First-principles data

AlGa2Sc3 in P4/mmm was studied in r²SCAN, where its theoretical band-gap energy equals 0.00 eV.

Within HSE, Cd2Tl5Cl12 in C2/m is found to have a theoretical band-gap energy of 0.00 eV.